{"compound": "wurtzite AlN", "space_group": "P63mc", "system": "Au on Al's site, neutral, 2 unpaired electrons", "method": "PBEsol", "remark": "its small supercell probably lowers the symmetry; rough, as its electronic state depends on the k-points", "distance between Au and its 2 nearest N neighbours [Å]": 2.12, "Au–N distance (3rd nearest N atom) [Å]": 2.15, "4th shortest Au–N interatomic distance [Å]": 2.17}